copper tetraiodomercurate (#111), point defect Al(Hg), on 1 of 4 sublattice sites by PET-OMat-S (machine-learned potential) => substitution energy -0.28 eV
TaCoCuAl (#99), point defect Au(Co), on 1 of 8 sublattice sites by r²SCAN => substitution energy 0.86 eV
Hf2PdSb3 (#115), point defect Zn(Pd), on 1 of 4 sublattice sites by r²SCAN => substitution energy 0.41 eV
fluorite-type platinum dialuminide (#225), point defect Zn(Al), on 1 of 16 sublattice sites by r²SCAN => substitution energy 0.88 eV
Ba5Ga5Sn (P-6m2), Y substituting for Ba (14-fold site), 1 in 15 by GGA-PBEsol => substitution energy 0.20 eV
delafossite YCuO2 (#166), point defect Ga(Cu), on 1 of 13 sublattice sites by r²SCAN => substitution energy 0.08 eV
ordered Ge0.375Si0.625 (#121), point defect Al(Ge) (site 1 of 2), on 1 of 24 sublattice sites by r2SCAN+SOC (remark: doubtful: it includes the strain energy of another functional's geometry) => substitution energy 0.74 eV
La5GaTe8 (#82), point defect Ca(La) (site 2 of 2), on 1 of 10 sublattice sites by r²SCAN => substitution energy 1.35 eV